Simulation summary

MgGeN2 [Cm] (at 300 K) was studied in r2SCAN meta-GGA, where its phonon thermal conductivity equals 62 W/mK, its kL (no isotope scattering) equals 70 W/mK, its phonon thermal conductivity for a grain size of 100 nm equals 26 W/mK, its lattice thermal diffusivity αL equals 26 mm²/s, its isochoric heat capacity per unit volume equals 2.41 MJ/(m³ K) and its heat-capacity-weighted anharmonic phonon linewidth as a percentage of frequency equals 0.41.
Ag3O [P-31m] was studied in r2SCAN meta-GGA, where its Drude plasma frequency in the a direction equals 1.6 eV and its Drude plasma energy ħω_p in the c direction equals 2.0 eV.
cubic Ba2BiTaO6 [Fm-3m] was studied in r2SCAN meta-GGA, where its E_above_hull equals 25 meV/atom, its crystal binding energy relative to isolated atoms equals 5.89 eV per atom, its density ρ equals 7.93 g/cc and its E_form (SOC) equals -2.701 eV per atom.
Cu3PS4 [I-42m] was studied in r2SCAN meta-GGA (remark: signs depend on the cell's orientation), where its Pockels coefficient r41 equals 1.46 pm/V and its Pockels coefficient r63 equals 1.12 pm/V.